Computed values

At the r2SCAN level, Y₂TiRuSi₂ in #115 shows a local magnetic moment on Y of 0.15 Bohr magnetons, a local magnetic moment on Ti of 0.11 Bohr magnetons and a local magnetic moment on Ru of -0.18 Bohr magnetons. At the r2SCAN level, SrMgAl in #44 shows a Mg-site Vzz of 1.91 ×10²¹ V/m², an asymmetry parameter of the electric field gradient at Mg of 0.15, a Mg quadrupolar coupling constant CQ (absolute value) of 9.18 MHz, a highest ν_NQR(Mg) of 2.74 MHz, an Al-site Vzz of 0.97 ×10²¹ V/m² and an asymmetry parameter of the electric field gradient at Al of 0.38. At the r2SCAN level, Sr₃Ta₂O₇ in #139 shows an elastic constant C11 of 346 GPa, an elastic constant C12 of 74.0 GPa, an elastic constant C13 of 88.4 GPa, an elastic constant C33 of 288 GPa, an elastic constant C44 of 58.5 GPa and an elastic constant C66 of 53.3 GPa. According to r2SCAN+rVV10, Cs₂OsBr₂F₄ in #69 has a CBM effective mass of 11.00 m_e. According to r2SCAN, Zr₇In in #225 has a formation energy from the elements of -0.07 eV per atom. According to r2SCAN+U, SrMoF6 in C2/m has a formation energy from the elements of -3.31 eV per atom. At the r2SCAN+rVV10 level, HfTiBi₄ in #97 shows a Ti quadrupolar coupling constant CQ (absolute value) of 21.3 MHz, a highest ν_NQR(Ti) of 4.56 MHz, a Bi-site Vzz of -47.9 ×10²¹ V/m², an asymmetry parameter of the electric field gradient at Bi of 0.47, a Bi quadrupolar coupling constant CQ (absolute value) of 489 MHz and a highest ν_NQR(Bi) of 80.0 MHz. According to r2SCAN+U, FeScF₆ in #148 has a calculated bandgap of 4.24 eV.